Computed values

- zirconium titanium nitride (ZrTiN₂) (space group P4/mmm), (001) biaxial strain, ε = -2.4%: MACE-MPA-0 (machine-learned potential) ΔE vs. the undeformed cell 23.70 meV per atom, average in-plane stress (tensile positive) -15.15 GPa
- EuBi3 (space group P4/mmm), +0.75% biaxial strain in the (001) plane: PET-OMat-S (machine-learned potential) ΔE vs. the undeformed cell 0.397 meV per atom, average in-plane stress (tensile positive) 0.196 GPa